PBE gives SmHfSi (I4/mmm) (at 2 GPa) a volume of 23.2 Å³ per atom.